According to LAK, La2GaSn2Ge (P-6m2) has a DOS near EF (about ±0.2 eV) of 0.507 states/eV per atom.